{"formula": "27R-carborundum", "case": "+3% axial strain in the [1-100] direction", "xc": "MACE-MPA-0 (machine-learned potential)", "lowest optical phonon at the zone centre (negative if imaginary) [cm⁻¹]": 92.29}
{"formula": "trigonal Ga2AlPAs2", "sg": "P3m1, no. 156", "case": "-0.75% isotropic strain within the (0001) plane", "xc": "DFT-PBEsol", "lowest optical phonon at the zone centre (negative if imaginary) [cm⁻¹]": 55.38, "mean lattice thermal conductivity at 300 K [W/(m K)]": 31.31, "lattice thermal conductivity across the c axis at 300 K [W/(m K)]": 34.01, "lattice thermal conductivity along the c axis at 300 K [W/(m K)]": 25.91, "mean lattice thermal conductivity at 300 K with a single isotope of each element [W/(m K)]": 31.77}
{"formula": "Pb2CdS3", "sg": "P-3m1", "xc": "DFT-r2SCAN", "lowest optical phonon at the zone centre (negative if imaginary) [cm⁻¹]": 45.61}
{"formula": "tetragonal ordered ZrIn0.5Al0.5", "sg": "P4/mmm, no. 123", "case": "-1% isotropic strain within the (100) plane", "xc": "DFT-HSE06", "lowest optical phonon at the zone centre (negative if imaginary) [cm⁻¹]": 104.5}
{"formula": "TiPd7", "sg": "I4/mmm", "case": "+2.4% biaxial strain in the (100) plane", "xc": "DFT-r2SCAN", "lowest optical phonon at the zone centre (negative if imaginary) [cm⁻¹]": 85.82}
{"formula": "KNaTiF6", "sg": "P312", "case": "+2% biaxial strain in the (10-10) plane", "xc": "DFT-r2SCAN", "lowest optical phonon at the zone centre (negative if imaginary) [cm⁻¹]": 60.05, "mean electronic relative permittivity": 1.945, "long-wavelength refractive index (mean over directions)": 1.395}
{"formula": "cubic MgZrIrCo", "sg": "F-43m, no. 216", "case": "+1.5% isotropic strain within the (110) plane", "xc": "DFT-r2SCAN", "lowest optical phonon at the zone centre (negative if imaginary) [cm⁻¹]": 166.1}
{"formula": "MgSnAsSb", "sg": "R3m", "xc": "PET-OMat-S (machine-learned potential)", "lowest optical phonon at the zone centre (negative if imaginary) [cm⁻¹]": 43.70, "mean lattice thermal conductivity at 300 K [W/(m K)]": 8.667, "lattice thermal conductivity across the c axis at 300 K [W/(m K)]": 10.82, "lattice thermal conductivity along the c axis at 300 K [W/(m K)]": 4.349, "mean lattice thermal conductivity at 300 K with a single isotope of each element [W/(m K)]": 8.888}